Formula	Symmetry	Case	experimental value	Method	Remark	Result
W3MoO12	Pmm2	(001) biaxial strain, ε = -0.8%	-	DFT-PBEsol	without LO-TO splitting	top optical phonon 1052 cm-1
MoSeTe	P-3m1	-	-	PET-OMAD-S+D3(BJ) (machine-learned potential)	-	lowest optical phonon at the zone centre (negative if imaginary) 33.24 cm⁻¹
lanthanum lutetium oxide (LaLuO3)	P3m1	+0.8% axial strain in the [0001] direction	unstrained LaLuO3 (perovskite, Pnma): static permittivity = 22 (single crystal)	DFT-PBE	-	static permittivity 24
CaCdBr4	P2/m	-	-	PBE+D3(BJ)	-	bulk modulus 17 GPa